First-principles data

a (130)-oriented orthorhombic Ag2O surface [Ibam] was studied in r²SCAN, where its surface energy equals 0.69 J/m2.
CaTe2O7 [Imma] (ion: Cu, by: interstitial, directions: 1) was studied in a search for hops corrected in HSE06 (with a learned potential, which alone relaxed some or all structures) (remark: here with no correction for the supercell's size), where its migration barrier for interstitial Cu along the easiest path, by HSE06 equals 1.44 eV.
a (110)-oriented cubic TlPtSb surface [F-43m] was studied in r2SCAN+rVV10, where its surface energy equals 0.61 J/m2.
Within r²SCAN, a (110)-oriented surface of jeppeite (Ti6K2O13) is found to have a surface energy of 0.80 J/m2.
tetragonal AlTi2GeSbTe [P-4m2] was studied in r²SCAN, where its density equals 6.37 g/cm³, its energy above competing phases equals 127 meV/atom, its cohesive energy equals 4.10 eV/atom and its states at Fermi level equals 0.51 per eV per atom.
triclinic WTe3O12 [P-1] was studied in r2SCANh, where its magnetic moment equals 0.00 μB/atom.
Within r²SCAN, hexagonal VHf15Mg15NaB64 [P6/mmm] is found to have a formation energy of -0.57 eV/atom.
Within HSE06, cubic La2Na2Cs4H3F9 [Pm-3m] is found to have a calculated least direct gap of 4.25 eV and a calculated band gap with spin-orbit coupling of 4.20 eV.